First-principles data

1. HfRhSn in P-62m: r²SCAN mean Bader basin volume V_Bader of Hf 14.4 Å³, mean Bader basin volume V_Bader of Rh 21.5 Å³, mean Bader basin volume V_Bader of Sn 20.2 Å³
2. Au2Al in Pnnm: r²SCAN Fermi-level DOS projected onto Au 5d orbitals (per eV per Au atom) 0.060, Fermi-level DOS projected onto Al 3p orbitals (per eV per Al atom) 0.27
3. LaAgAl6 in P4/mmm, no. 123: r²SCAN first-neighbor distance r(Al–Al) 2.51 Å, first-neighbor distance r(Ag–Al) 2.64 Å, first-neighbor distance r(La–Al) 3.40 Å
4. Sr3YFe2O9 in P-3m1: r2SCAN+U bulk modulus B 133 GPa
5. C16H24CoKO10 in R3, no. 146: r2SCAN+rVV10 unsigned quadrupole coupling constant (QCC) of Co 6.61 MHz, highest Co NQR frequency 1.42 MHz
6. W3MoSe6S2 in P3m1, no. 156: r2SCAN+rVV10 mean atomic volume 20.0 Å³ per atom
7. Sr2Sb2O2Te3 in C2/m, no. 12: HSE calculated E_gap 0.57 eV
8. V(PO4)F in P-1, no. 2: r2SCAN+U me* 3.90 m_0
9. C8H14ClN3O4 in P-1, no. 2: r2SCAN+SOC SOC-corrected r2SCAN band gap 3.73 eV
10. NaAgPuCl5 in C2/c: r2SCAN+U magnitude of the Pu spin magnetic moment with spin-orbit coupling 4.56 μB, total spin moment (SOC included) 4.86 μB per formula unit
11. Pd5Cu2Ag5 in C2/m: r²SCAN main component Vzz of the EFG tensor at Cu 0.96 ×10²¹ V/m², asymmetry parameter of the electric field gradient at Cu 0.54, unsigned quadrupole coupling constant (QCC) of Cu 5.09 MHz, highest Cu NQR frequency 2.67 MHz
12. La5Cu2Ga3Al15 in I4mm: r²SCAN interband imaginary permittivity ε″ at 0.5 eV 106, interband imaginary permittivity ε″ at 0.75 eV 63, interband imaginary permittivity ε″ at 1 eV 47, interband imaginary permittivity ε″ at 1.25 eV 36, interband imaginary permittivity ε″ at 1.5 eV 31, interband imaginary permittivity ε″ at 2 eV 25
13. LaYCuZn in P4mm, no. 99: r²SCAN interband imaginary permittivity ε″ at 0.5 eV 67, interband imaginary permittivity ε″ at 0.75 eV 51, interband imaginary permittivity ε″ at 1 eV 34, interband imaginary permittivity ε″ at 1.25 eV 24, interband imaginary permittivity ε″ at 1.5 eV 17, interband imaginary permittivity ε″ at 2 eV 14
14. HoWC2 in Pnma, no. 62: r²SCAN reflectivity (450 nm) 44 %, reflectivity (550 nm) 47 %, reflectivity (633 nm) 48 %, reflectivity (650 nm) 49 %
15. C5H10N2O2 in P21/c, no. 14: HSE calculated Eg (direct) 5.81 eV, calculated band-gap energy (incl. SOC) 5.81 eV
16. Y6P5F in C2/m: r²SCAN ρλ along the worst axis 29.0 ×10⁻¹⁶ Ω m²
17. CaIrZn11 in C2/m, no. 12: r²SCAN electron occupation of the 5d subshell per iridium atom 8.6, occupied Ir 5d band center relative to the Fermi level -2.85 eV, electron occupation of the 3d subshell per zinc atom 10, occupied Zn 3d band center relative to the Fermi level -7.71 eV
18. TlGaZrCl6 in P-31c: r2SCAN+rVV10 me* 4.20 m_0
19. Mg2Pt9Bi in P4/mmm, no. 123: r²SCAN width of the hyperbolic frequency range 0.00 eV, average interband dielectric loss factor ε″ over the 800–2500 nm band 41
20. C13H11Cl2CuN3OS in P-1: r2SCAN+rVV10 μ_0M_s 0.033 T
21. Rb3CePu2S6 in C2/m: r2SCAN+rVV10 n-type DOS effective mass 8.1 m_0, effective DOS Nc (T = 300 K) 5.7e+20 per cm³, separation between the lowest conduction band and the next one of the same spin 0.00 eV, energy of the opposite-spin conduction band minimum above the CBM 0.81 eV, hole DOS effective mass 16 m_0, NV (300 K) 1.7e+21 per cm³
22. TlMgIn2Br5 in Cmc21: r2SCAN+rVV10 calculated direct band gap with SOC 2.07 eV
23. Co2PdTe3 in P21/m, no. 11: r2SCAN+rVV10 g(EF) 0.52 per eV per atom
24. Sr2PtAlO6 in P-1: r²SCAN first-neighbor distance r(Al–O) 1.89 Å, first-neighbor distance r(Pt–O) 1.97 Å, first-neighbor distance r(Sr–O) 2.60 Å